Calculations on monoclinic GeP (space group C2/m) (at 600 K) with r²SCAN+rVV10 yield a frequency below which heat is carried (50%) of 71 cm-1 and a frequency below which heat is carried (90%) of 140 cm-1.